Computed values

* Co2Ni3Zn4 (space group No. 10), (001) slab: learned potential, on a structure that it relaxed and DFT didn't adsorption energy of H by a learned potential, on a structure that it relaxed and DFT didn't -0.58 eV, adsorption energy of CH3 by a learned potential, on a structure that it relaxed and DFT didn't 0.63 eV, adsorption energy of H less that of CH3 by a learned potential, on a structure that it relaxed and DFT didn't -1.21 eV
* LaIrAl (space group Pnma), (101) surface: learned potential, on a structure that it relaxed and DFT didn't adsorption energy of H by a learned potential, on a structure that it relaxed and DFT didn't -0.71 eV, adsorption energy of CH3 by a learned potential, on a structure that it relaxed and DFT didn't 0.10 eV, adsorption energy of H less that of CH3 by a learned potential, on a structure that it relaxed and DFT didn't -0.81 eV
* Co2Ni3Al4 (space group No. 12), (010) slab: learned potential, on a structure that it relaxed and DFT didn't adsorption energy of H by a learned potential, on a structure that it relaxed and DFT didn't -0.51 eV, adsorption energy of CH3 by a learned potential, on a structure that it relaxed and DFT didn't 0.60 eV, adsorption energy of H less that of CH3 by a learned potential, on a structure that it relaxed and DFT didn't -1.11 eV
* LaCuSbAs (space group No. 129), (102) slab: learned potential, on a structure that it relaxed and DFT didn't adsorption energy of H by a learned potential, on a structure that it relaxed and DFT didn't -0.20 eV, adsorption energy of CH3 by a learned potential, on a structure that it relaxed and DFT didn't 0.40 eV, adsorption energy of H less that of CH3 by a learned potential, on a structure that it relaxed and DFT didn't -0.60 eV
* Heusler ScCu2Ga (space group Fm-3m), (111) surface: learned potential, on a structure that it relaxed and DFT didn't adsorption energy of H by a learned potential, on a structure that it relaxed and DFT didn't -0.59 eV, adsorption energy of CH3 by a learned potential, on a structure that it relaxed and DFT didn't 0.16 eV, adsorption energy of H less that of CH3 by a learned potential, on a structure that it relaxed and DFT didn't -0.75 eV
* MgIrSi (space group No. 62), (101) slab: learned potential, on a structure that it relaxed and DFT didn't adsorption energy of H by a learned potential, on a structure that it relaxed and DFT didn't -0.74 eV, adsorption energy of CH3 by a learned potential, on a structure that it relaxed and DFT didn't -0.15 eV, adsorption energy of H less that of CH3 by a learned potential, on a structure that it relaxed and DFT didn't -0.59 eV
* LaCuSb2 (space group P4/nmm), (102) surface: learned potential, on a structure that it relaxed and DFT didn't adsorption energy of H by a learned potential, on a structure that it relaxed and DFT didn't -0.18 eV, adsorption energy of CH3 by a learned potential, on a structure that it relaxed and DFT didn't 0.47 eV, adsorption energy of H less that of CH3 by a learned potential, on a structure that it relaxed and DFT didn't -0.65 eV
* Ni5Cu2 (space group No. 12), (203) slab: learned potential, on a structure that it relaxed and DFT didn't adsorption energy of H by a learned potential, on a structure that it relaxed and DFT didn't -0.64 eV